First-principles data

Crystal & Symmetry & System & Theory & V/N [Å3/atom] \\
\hline
NaBaAgSiO4 & P-42c & - & DFT-r2SCAN & 14.3 \\
Sc2Au2B3 & P-3m1 & without spin polarization & DFT-r2SCAN & 13.2 \\